monoclinic Nb<sub>5</sub>O<sub>15</sub>Sr<sub>4</sub> (C2/m) was studied in r2SCAN+rVV10, where its net moment equals 0.0 μB per atom.

Within r2SCAN+rVV10, RbAg2Te2 (P21/m) is found to have a net moment of 0.0 μB per atom.

orthorhombic CuNaS<sub>3</sub>Zr (Cmcm) was studied in DFT-r2SCAN, where its net moment equals 0.0 μB per atom.

monoclinic BaCrO<sub>6</sub>Te (C2) was studied in DFT-r2SCAN, where its net moment equals 0.0 μB per atom.

orthorhombic Ba<sub>2</sub>La<sub>2</sub>O<sub>5</sub> (Cmce) was studied in DFT-HSE06, where its net moment equals 0.0 μB per atom.

Within DFT-r2SCAN, hexagonal CoIn (P6/mmm) is found to have a net moment of 0.8 μB per atom.

Within r2SCAN+rVV10, orthorhombic Cu<sub>2</sub>S<sub>2</sub>SnTe (Cmc2<sub>1</sub>) is found to have a net moment of 0.0 μB per atom.

trigonal Ga<sub>5</sub>La<sub>3</sub>O<sub>14</sub>Sn (P3) was studied in DFT-r2SCAN, where its net moment equals 0.0 μB per atom.

Within DFT-r2SCAN, Al2SnO5 (Pnnm) is found to have a net moment of 0.0 μB per atom.

Within DFT-r2SCAN, HfPd (Cmcm) is found to have a net moment of 0.0 μB per atom.

orthorhombic O<sub>2</sub>Zr (Pca2<sub>1</sub>) was studied in PBE0, where its net moment equals 0.0 μB per atom.

orthorhombic CuInMg<sub>2</sub>S<sub>4</sub> (Pmn2<sub>1</sub>) was studied in DFT-r2SCAN, where its net moment equals 0.0 μB per atom.